Calculated properties

Within r²SCAN+U+rVV10, Rb4Mn3SnCl12 [Im-3m] is found to have an energy above hull of 28 meV/atom, a density of 3.19 g/cm³ and a formation energy with spin-orbit coupling of -1.827 eV/atom.